Simulation summary

monoclinic C<sub>2</sub>H<sub>6</sub>Hg (space group P2<sub>1</sub>/c, no. 14); LDA (remark: doubtful); hole eff. mass (directional harmonic avg.): 2.093 m₀